First-principles data

crystal & symmetry & functional & remark & lowest optical phonon frequency at Γ (imaginary shown as negative) [cm^-1] \\
\hline
NiRh$_{5}$ & #123 & SevenNet-l3i5 (machine-learned potential) & - & 81.67 \\
MoCo2 & P63/mmc & EAM (force field) & - & 40.63 \\
CaY2As2 & P4/mbm & PET-OMAD-S (machine-learned potential) & - & 91.82 \\
CaScSe2 & P4/mmm & MACE-MPA-0 (machine-learned potential) & - & 84.62 \\
BaIn4Sb2 & C2/m & PET-MAD-S 1.6 (machine-learned potential) & - & 26.42 \\
I$_{6}$Na$_{2}$Pt & #148 & PET-OMat-S+D3(BJ) (machine-learned potential) & - & 38.32 \\
ZrTiSn & P-62m & PET-MAD-S 1.6 (machine-learned potential) & - & 85.99 \\
Pd$_{3}$V & #194 & DFT-PBEsol & - & 68.91 \\
C$_{3}$HfNb$_{2}$ & #164 & DFT-PBEsol & - & 129.9 \\
AlCoRh$_{2}$ & #156 & MACE-MPA-0 (machine-learned potential) & - & 82.66 \\
Co$_{3}$Cu$_{3}$Ni & #160 & DFT-PBEsol & - & 58.49 \\
AuBiSn & #156 & DFT-PBEsol & - & 81.92 \\
MgPd5Ag4 & P4/mmm & DFT-PBEsol & - & 58.03 \\
RuTaTi$_{4}$ & #12 & DFT-PBEsol & - & 121.1 \\
Rh$_{7}$V$_{3}$ & #12 & DFT-PBEsol & - & 97.78 \\
In$_{8}$Mg & #139 & PET-OMAD-S (machine-learned potential) & doubtful: it relaxed to a cell whose proportions differ from the given one's by over 8% & 37.48 \\
La$_{3}$NiPt$_{2}$Sn$_{3}$ & #189 & PET-OMat-S (machine-learned potential) & - & 63.72 \\
Au$_{2}$Cu$_{3}$ & #166 & DFT-PBEsol & - & 66.00 \\
Ni$_{7}$Ti$_{5}$ & #164 & DFT-PBEsol & - & 83.73 \\
Fe$_{4}$Pd$_{5}$ & #139 & DFT (r2SCAN) & - & 60.83 \\
MgScZr$_{2}$ & #25 & DFT-PBEsol & - & 106.1 \\
Al$_{2}$GaP$_{2}$Sb & #8 & DFT-PBEsol & - & 73.34 \\
NiO2F & C2221 & SevenNet-0 (machine-learned potential) & - & -70.42 \\
Mo$_{3}$Nb$_{2}$Ti & #123 & DFT-PBEsol & - & 64.47 \\